Computed values

gas-phase dissociative ionization e⁻ + NiF(iPr-amd) → Ni(iPr-amd)⁺ + F + 2 e⁻, iPr-amd: N,N'-diisopropylacetamidinato by PBE0-D3(BJ)//ωB97X-D3(BJ) (remark: not checked against measurements) → thermochemical threshold energy at 0 K 11.11 eV